DFT results

1. C6H18N8O6S2 in P-1: r2SCAN+rVV10 ΔH<sub>f</sub> -0.55 eV/atom
2. FrLiMgPo<sub>2</sub> in I-4m2, No. 119: r2SCAN+rVV10 ΔH<sub>f</sub> -1.04 eV/atom
3. La2Ru2Al in C2/c: DFT (r2SCAN) ΔH<sub>f</sub> -0.43 eV/atom
4. CaNi6As4 in P-6m2: DFT (r2SCAN) ΔH<sub>f</sub> -0.43 eV/atom
5. Ca<sub>4</sub>Te<sub>3</sub>Br<sub>2</sub> in C2/m, No. 12: r2SCAN+rVV10 ΔH<sub>f</sub> -2.01 eV/atom
6. LaPd4In2Sn in R-3m: DFT (r2SCAN) ΔH<sub>f</sub> -0.64 eV/atom
7. Ca5MgS6 in C2/m: DFT (r2SCAN) ΔH<sub>f</sub> -2.31 eV/atom
8. RbK₃Na₂Cl₆ in C2/m, no. 12: r2SCAN+rVV10 ΔH<sub>f</sub> -2.20 eV/atom
9. Co3CrSe4 in P-43m: DFT (r2SCAN) ΔH<sub>f</sub> -0.34 eV/atom
10. CaAgZn in Ima2, No. 46: DFT (r2SCAN) ΔH<sub>f</sub> -0.30 eV/atom
11. KCu<sub>4</sub>(PO<sub>4</sub>)<sub>3</sub> in P-1, No. 2: DFT (r2SCAN) ΔH<sub>f</sub> -1.78 eV/atom
12. ordered SnAs<sub>0.5</sub>P<sub>0.5</sub> in R-3m, No. 166: DFT (r2SCAN) ΔH<sub>f</sub> -0.02 eV/atom